Simulation summary

| Compound | Space group | System | Theory | Remark | Result |
|---|---|---|---|---|---|
| tantalum niobium chromium carbide (Ta₃Nb₂CrC₆) | P3m1 | Fe_{Cr} center, 1 out of 4 | DFT (PBEsol) | - | electronic DOS in a window of about ±0.4 eV centered on the Fermi energy 0.385 states/eV per atom; electron spin polarization in an energy window around E_F 5.43 %; total spin moment per cell 6.222 μ_B; largest single-site spin moment (m_max) 1.646 μ_B |
| TaMnNi5Rh | Pmmm | - | r2SCAN+rVV10 | - | electronic DOS in a window of about ±0.4 eV centered on the Fermi energy 0.597 states/eV per atom; electron spin polarization in an energy window around E_F -23.57 %; largest single-site spin moment (m_max) 3.813 μ_B |
| W-Ni compound WNi₂ | Immm | - | GAM | - | electronic DOS in a window of about ±0.4 eV centered on the Fermi energy 0.612 states/eV per atom |
| B2 TiCo | Pm-3m | Rh substituting for Ti, 1 in 16 | N12 | - | electronic DOS in a window of about ±0.4 eV centered on the Fermi energy 1.186 states/eV per atom; electron spin polarization in an energy window around E_F 4.79 %; total spin moment per cell 9.518 μ_B; largest single-site spin moment (m_max) 0.848 μ_B |
| Ag5In4 | P-1 | neutral Ag-on-In antisite (next to 9 Ag and 3 In), 36-atom cell | DFT (PBEsol) | - | electronic DOS in a window of about ±0.4 eV centered on the Fermi energy 0.323 states/eV per atom |
| Se₂TaTe₂Zr | P3̄m1 | neutral Teᵢ center, 24-site supercell | HISS | - | electronic DOS in a window of about ±0.4 eV centered on the Fermi energy 0.295 states/eV per atom |
| palladium nickel germanide (PdNiGe) | P4/nmm | Pb_{Ni} center, 1 out of 8 | r2SCAN meta-GGA | - | electronic DOS in a window of about ±0.4 eV centered on the Fermi energy 0.445 states/eV per atom |
| YNb2Pd9 | P4/mmm | neutral Nb vacancy, 24-atom cell | optB88-vdW | - | electronic DOS in a window of about ±0.4 eV centered on the Fermi energy 0.404 states/eV per atom |
| magnesium copper oxide (MgCu₅O₈) | I4̄m2 | Ag_{Cu} center (4-fold site), 1 out of 10 | r2SCAN meta-GGA | not the ground state; doubtful: the cells may be in different spin or electronic states, so their differences needn't come from the stated change | electronic DOS in a window of about ±0.4 eV centered on the Fermi energy 0.337 states/eV per atom; electron spin polarization in an energy window around E_F 62.77 %; total spin moment per cell 14 μ_B |
| Ta-Ru compound Ta₁₅Ru | Pm3̄m | neutral V_{Ta} center (site 2 of 4), 32-site supercell | DFT (PBEsol) | - | electronic DOS in a window of about ±0.4 eV centered on the Fermi energy 1.106 states/eV per atom |
| Sr-Ag-In compound SrAg₄In₈ | C2/m | - | r2SCAN+SOC | - | electronic DOS in a window of about ±0.4 eV centered on the Fermi energy 0.311 states/eV per atom |
| lanthanum tantalum iridium silicide (La₂TaIr₃Si₄) | P4̄m2 | W_{Ta} center, 1 out of 4 | HSE06 hybrid DFT | - | electronic DOS in a window of about ±0.4 eV centered on the Fermi energy 0.475 states/eV per atom |
| Ce-Ni-Al compound CeNi₂Al₃ | P6/mmm | Lu_{Ce} center, 1 out of 6 | r2SCAN meta-GGA | doubtful | electronic DOS in a window of about ±0.4 eV centered on the Fermi energy 1.111 states/eV per atom |
| Hf-Pd-Ag compound HfPd₂Ag | P4/mmm | Zr_{Hf} center, 1 out of 8 | DFT (PBEsol) | - | electronic DOS in a window of about ±0.4 eV centered on the Fermi energy 0.354 states/eV per atom |
| scandium tin arsenide (Sc₂SnAs) | R3̄m | Lu_{Sc} center, 1 out of 14 | r2SCAN meta-GGA | - | electronic DOS in a window of about ±0.4 eV centered on the Fermi energy 0.353 states/eV per atom |
| lithium iridium bismuth oxide (LiIrBi₂O₆) | R3 | Te_{Bi} center (site 1 of 2), 1 out of 8 | SG4 | - | electronic DOS in a window of about ±0.4 eV centered on the Fermi energy 0.445 states/eV per atom |
| Co-Pt-Ni compound CoPt₉Ni₂ | P4/mmm | - | DFT (PBEsol) | - | electronic DOS in a window of about ±0.4 eV centered on the Fermi energy 1.392 states/eV per atom; electron spin polarization in an energy window around E_F -30.60 %; largest single-site spin moment (m_max) 1.999 μ_B |
| Pt₅S₅Se₄Te | P3m1 | neutral V_{Pt} center (site 5 of 5), 45-site supercell | rVV10 | - | electronic DOS in a window of about ±0.4 eV centered on the Fermi energy 0.367 states/eV per atom |
| ordered PtSe₁.₈Te₀.₂ | P1 | Bi_{Pt} center (site 5 of 5), 1 out of 10 | DFT-LDA | - | electronic DOS in a window of about ±0.4 eV centered on the Fermi energy 0.271 states/eV per atom |
| ZrNbSi2As2 | P4mm | neutral Si interstitial, 24-atom cell | HSE06 hybrid DFT | - | electronic DOS in a window of about ±0.4 eV centered on the Fermi energy 0.254 states/eV per atom |
| Y-Ni-Zn compound YNi₃Zn₂ | Cmmm | La_{Y} center, 1 out of 6 | r2SCAN meta-GGA | - | electronic DOS in a window of about ±0.4 eV centered on the Fermi energy 0.584 states/eV per atom |
| V-W-Rh-Pt compound VWRhPt | Pmmm | - | MS-PBEl | - | electronic DOS in a window of about ±0.4 eV centered on the Fermi energy 0.583 states/eV per atom |
| Ca-La-Bi compound CaLaBi₆ | P4/mmm | As_{Bi} center (next to 8 Bi and 4 Ca), 1 out of 24 | HSE06 hybrid DFT | - | electronic DOS in a window of about ±0.4 eV centered on the Fermi energy 0.465 states/eV per atom |
| MoNbSSe₅W | Cm | - | SCAN+rVV10 | - | electronic DOS in a window of about ±0.4 eV centered on the Fermi energy 0.340 states/eV per atom |
| tetragonal IrV | - | Al_{V} center, 1 out of 16 | DFT (PBEsol) | - | electronic DOS in a window of about ±0.4 eV centered on the Fermi energy 1.013 states/eV per atom |
| Sr3CaPd2Ni2As8 | Cm | - | r2SCAN meta-GGA | - | electronic DOS in a window of about ±0.4 eV centered on the Fermi energy 0.368 states/eV per atom; alloy formation enthalpy from the Amm2 parent compounds Sr₂PdNiAs₄ and Ca₂PdNiAs₄ 6.061 meV/atom |
| Y4AsTe3 | Cmmm | Ni substituting for As, 1 in 4 | r2SCAN meta-GGA | - | electronic DOS in a window of about ±0.4 eV centered on the Fermi energy 0.432 states/eV per atom |
| V-phase AlSc₂Si₂ | - | - | mBEEF | - | electronic DOS in a window of about ±0.4 eV centered on the Fermi energy 0.349 states/eV per atom |
| Au-Cu-In compound AuCuIn | I4mm | - | LAK | - | electronic DOS in a window of about ±0.4 eV centered on the Fermi energy 0.277 states/eV per atom |
| La-Pd-In compound La₂Pd₂In | P4/mbm | Pt_{Pd} center, 1 out of 12 | r2SCAN+SOC | - | electronic DOS in a window of about ±0.4 eV centered on the Fermi energy 0.621 states/eV per atom |
| Fe3Co4Ni5 | P2/m | - | r2SCAN meta-GGA | - | electronic DOS in a window of about ±0.4 eV centered on the Fermi energy 0.652 states/eV per atom; electron spin polarization in an energy window around E_F -58.92 %; largest single-site spin moment (m_max) 3.057 μ_B |
| Nb-Au compound NbAu₂ | P6/mmm | - | r2SCAN+SOC | - | electronic DOS in a window of about ±0.4 eV centered on the Fermi energy 0.345 states/eV per atom |